When GaAlF6 [C2/m] is calculated with r2SCAN, the phonon thermal conductivity κ_ph in the direction where it is highest, from the Boltzmann equation with r2SCAN at 300 K is 7.24 W/mK.